Computed values

Within DFT-HSE06, the antimony–vacancy pair in diamond-cubic Ge (at the measured lattice, charge -2, spin 1/2, about Cs symmetry, nucleus: Sb with 3 Ge at 2.64 to 2.65 Å, part of the defect, 3.37 Å from the atom with the most spin) (remark: probably depends on the cell's size) is found to have a C_Q(¹²¹Sb) of 171 MHz, an asymmetry parameter of the electric-field-gradient (EFG) tensor of 0.22, a N↑ − N↓ in the atom's Voronoi cell of 0.006 electrons, a site-projected net spin of s character (PAW sphere) of -0.001 electrons, a p-projected spin magnetization within the atom's PAW sphere of -0.003 electrons and an integrated d spin density inside the atomic PAW sphere of 0.004 electrons.